DFT results

initially clean W(110) surface with H at a coverage of 21.2 × 10¹⁴ cm⁻², recoil ejection of W from the surface, outward normal recoil of W (10 W-W, 4 W-H surface bonds, depth 1.21 Å below the top atom), cell area 0.85 nm², 0 K; r2SCAN meta-GGA; mean length of the W-W bonds anchoring it to the surface, before the kick: 2.94 angstrom; average W-H bond length to the surface before the kick: 1.92 angstrom; initial Bader charge of the W recoil atom: 0.56 e; pre-recoil average Bader net charge of the hydrogen atoms bonded to it: -0.32 e; pre-recoil average Bader net charge of the tungsten atoms bonded to it: 0.28 e
(101) surface of α-cristobalite SiO<sub>2</sub> with 4.9 Q³ silanols per nm², reaction O-SiH2(NMe2)* + NH3 → O-SiH2(NH2)* + HNMe2 (co-reactant's ligand exchange; following O-H* + SiH2(NMe2)2 → O-SiH2(NMe2)* + HNMe2; the grafted Si is bonded to one O of the surface), cell area 1.63 nm²; HSE06-D3(BJ)//r²SCAN+rVV10; theoretical electronic gap of the thin slab model with its surface states prior to the reaction step: 6.14 eV; energy of the slab's highest occupied state with respect to vacuum prior to reaction: -7.10 eV; energy of the slab's lowest unoccupied state relative to the vacuum level before reaction: -0.96 eV; theoretical thin-slab band gap with surface states for the product surface after any gaseous product has desorbed: 6.95 eV; vacuum-referenced highest occupied level of the reacted slab once any volatile product has desorbed: -8.05 eV; lowest unoccupied energy level of the product slab with respect to vacuum, without any gaseous by-product: -1.10 eV